First-principles data

Calculations on SiTe [P21/c] with r2SCAN+rVV10 yield a volumetric mass density of 4.46 g cm⁻³, an energy relative to the most stable decomposition products of 58 meV atom⁻¹ and a crystal binding energy relative to isolated atoms of 3.68 eV atom⁻¹.
With r2SCAN, we obtain for Nb12Sb7Te21 [R3m] a volumetric mass density of 7.95 g cm⁻³, an energy relative to the most stable decomposition products of 24 meV atom⁻¹, a crystal binding energy relative to isolated atoms of 4.02 eV atom⁻¹ and a N(E_F) of 0.16 per eV per atom.
Calculations on Zr₅PdGe₂ [Cmcm, orthorhombic] with r2SCAN yield a volumetric mass density of 7.38 g cm⁻³, an energy relative to the most stable decomposition products of 86 meV atom⁻¹, a crystal binding energy relative to isolated atoms of 5.73 eV atom⁻¹ and a N(E_F) of 0.68 per eV per atom.
With r2SCAN, we obtain for K₂Sc₃Zr₆O₄N₈ [Cm, monoclinic] a volumetric mass density of 4.93 g cm⁻³, a crystal binding energy relative to isolated atoms of 6.54 eV atom⁻¹ and a N(E_F) of 0.158 per eV per atom.
Calculations on Ca₂SnTe₃ [P3̄m1, trigonal] with r2SCAN+rVV10 yield a volumetric mass density of 5.00 g cm⁻³, an energy relative to the most stable decomposition products of 35 meV atom⁻¹ and a crystal binding energy relative to isolated atoms of 3.91 eV atom⁻¹.
Calculations on V₂TeO₇ [P2₁3, cubic] with r2SCAN yield a volumetric mass density of 3.39 g cm⁻³, an energy relative to the most stable decomposition products of 47 meV atom⁻¹ and a crystal binding energy relative to isolated atoms of 5.16 eV atom⁻¹.
Calculations on NaNi₂Te₃ [P6₃/mmc, hexagonal] with r2SCAN yield a volumetric mass density of 6.42 g cm⁻³, a crystal binding energy relative to isolated atoms of 3.24 eV atom⁻¹ and a N(E_F) of 0.466 per eV per atom.
Calculations on Ca₆Sb₂Te₃ [C2/m, monoclinic] with r2SCAN+rVV10 yield a volumetric mass density of 3.67 g cm⁻³, an energy relative to the most stable decomposition products of 135 meV atom⁻¹ and a crystal binding energy relative to isolated atoms of 3.88 eV atom⁻¹.
Calculations on RbTh₂Sb₃ [P3̄m1, trigonal] with r2SCAN+rVV10 yield a volumetric mass density of 6.80 g cm⁻³, an energy relative to the most stable decomposition products of 45 meV atom⁻¹ and a crystal binding energy relative to isolated atoms of 4.59 eV atom⁻¹.
Calculations on In₃PS₃ [Pmn2₁, orthorhombic] with r2SCAN+rVV10 yield a volumetric mass density of 4.27 g cm⁻³, an energy relative to the most stable decomposition products of 59 meV atom⁻¹ and a crystal binding energy relative to isolated atoms of 3.55 eV atom⁻¹. In the lab, In3PS3 (cubic) shows a density of 4.99 g/cm³.
With r2SCAN, we obtain for RbTl₃V₂O₇ [P3̄m1, trigonal] a volumetric mass density of 6.29 g cm⁻³, an energy relative to the most stable decomposition products of -13 meV atom⁻¹ and a crystal binding energy relative to isolated atoms of 4.80 eV atom⁻¹.
Calculations on Rh5CuIn4Ga2 [Pmmn] with r2SCAN+rVV10 yield a volumetric mass density of 10.54 g cm⁻³, an energy relative to the most stable decomposition products of 85 meV atom⁻¹, a crystal binding energy relative to isolated atoms of 4.59 eV atom⁻¹ and a N(E_F) of 0.47 per eV per atom.
With r2SCAN, we obtain for Sr₄TcO₆ [R3̄c, rhombohedral] a volumetric mass density of 5.49 g cm⁻³, an energy relative to the most stable decomposition products of 25 meV atom⁻¹ and a crystal binding energy relative to isolated atoms of 5.50 eV atom⁻¹.
Calculations on La₃O₂(O₂)₃ [Cm, monoclinic] with r2SCAN yield a volumetric mass density of 5.76 g cm⁻³ and a crystal binding energy relative to isolated atoms of 5.59 eV atom⁻¹.
Calculations on SbAs₇O₂₀ [P1, triclinic] with r2SCAN+rVV10 yield a volumetric mass density of 4.58 g cm⁻³, an energy relative to the most stable decomposition products of 2 meV atom⁻¹ and a crystal binding energy relative to isolated atoms of 4.20 eV atom⁻¹.
Calculations on Na₂Li₂ZnTeO₆ [Fddd, orthorhombic] with r2SCAN yield a volumetric mass density of 4.44 g cm⁻³, an energy relative to the most stable decomposition products of 44 meV atom⁻¹ and a crystal binding energy relative to isolated atoms of 3.92 eV atom⁻¹.
With r2SCAN+U, we obtain for LiMgCr₃VO₈ [R3m, rhombohedral] a volumetric mass density of 4.26 g cm⁻³ and an energy relative to the most stable decomposition products of 17 meV atom⁻¹.
Calculations on CoAsTe [P2₁3, cubic] with r2SCAN yield a volumetric mass density of 8.11 g cm⁻³, an energy relative to the most stable decomposition products of 33 meV atom⁻¹ and a crystal binding energy relative to isolated atoms of 3.47 eV atom⁻¹.
With r2SCAN, we obtain for Pr₇BiO₈I₈ [P4mm, tetragonal] a volumetric mass density of 6.00 g cm⁻³ and an energy relative to the most stable decomposition products of -3 meV atom⁻¹.
Calculations on Zr₆CO [R32, rhombohedral] with r2SCAN yield a volumetric mass density of 6.42 g cm⁻³, an energy relative to the most stable decomposition products of 51 meV atom⁻¹, a crystal binding energy relative to isolated atoms of 6.56 eV atom⁻¹ and a N(E_F) of 0.87 per eV per atom.
Calculations on CaVSi₂O₆ [C2/c, monoclinic] with r2SCAN+U yield a volumetric mass density of 3.57 g cm⁻³ and an energy relative to the most stable decomposition products of -10 meV atom⁻¹.
With r2SCAN, we obtain for Li2BiNbO6 [R3] a volumetric mass density of 6.21 g cm⁻³, an energy relative to the most stable decomposition products of 42 meV atom⁻¹ and a crystal binding energy relative to isolated atoms of 4.94 eV atom⁻¹.
Calculations on Nb₂MoC₃ [P3̄m1, trigonal] with r2SCAN yield a volumetric mass density of 8.04 g cm⁻³, an energy relative to the most stable decomposition products of 113 meV atom⁻¹, a crystal binding energy relative to isolated atoms of 7.26 eV atom⁻¹ and a N(E_F) of 0.43 per eV per atom.
Calculations on Ta15C16 [Im-3m] with r2SCAN yield a volumetric mass density of 13.70 g cm⁻³, a crystal binding energy relative to isolated atoms of 8.37 eV atom⁻¹ and a N(E_F) of 0.229 per eV per atom.